PBE gives orthorhombic lead zirconium titanium oxide (Pb₃Zr₂TiO₉) (Amm2) a lowest Γ-point phonon frequency excluding acoustic modes (imaginary reported as negative) of -108.8 1/cm.

As measured, MgSe (zincblende, F-43m) has a band gap of 4.0 eV. PBEsol gives B1 magnesium selenide a calculated smallest valence-to-conduction band gap at the same k-point of 2.504 eV.

PBEsol predicts that a sheet of AlVSe2Te2 has a magnetic moment per atom of 0.11 Bohr magnetons per atom.

PET-OMat-S (machine-learned potential) gives orthorhombic intermetallic WMo (Ama2) (+2.4% uniaxial strain along [010]) a cell volume per atom of 16.4 A^3/atom.

PET-OMat-S (machine-learned potential) gives trigonal mercury zinc sulfide (HgZnS₂) (P3m1) a lowest Γ-point phonon frequency excluding acoustic modes (imaginary reported as negative) of 16.48 1/cm.

HSE06@PBE gives trigonal LaYO₃ (lanthanum yttriate) (P3m1) a calculated band gap E_g of 5.86 eV.

PBE predicts that cubic gallium aluminum antimonide (GaAlSb₂) (F4̄3m) has an E − E(P4̄m2 ordering) of -0.761 meV/atom.

PBE predicts that cubic potassium bismuth niobium oxide (K₂BiNbO₆) (Fm3̄m) (remark: without LO-TO splitting) has a highest Γ-point phonon frequency of 762 1/cm.

LDA predicts that Ti4CN2 (I4/mmm) (remark: doubtful: it includes the strain energy of another functional's geometry) has a ΔH_f of -1.76 eV atom⁻¹.

PET-OMAD-S (machine-learned potential) gives PdCu5Sn6 (P-3m1) a ΔH_f of -0.15 eV atom⁻¹.

PBEsol+D3(BJ) predicts that monoclinic Cu1 I1 Te2 (P2₁/c) (remark: doubtful) has a directionally averaged hole effective mass (harmonic mean) of 0.777 m0.

r2SCAN predicts that CoAuAg2 (Pmm2) (spins ferromagnetic) (remark: doubtful: it includes the strain energy of another functional's geometry) has a ΔH_f of 0.22 eV atom⁻¹.

PBEsol predicts that arsenopyrite-type RuSbS (+0.75% uniaxial strain along [010]) has a cell volume per atom of 18.1 A^3/atom.

PBE+D3(BJ) predicts that SbBiSeTe2 (R3m) has a ΔH_f of -0.24 eV atom⁻¹.

PBE gives trigonal tin lead selenide (Sn₂PbSe₃) (P3̄m1) a cell volume per atom of 28.6 A^3/atom.

PBE predicts that V6RhCo6Ga16 (Fm-3m) has a cell volume per atom of 13.9 A^3/atom.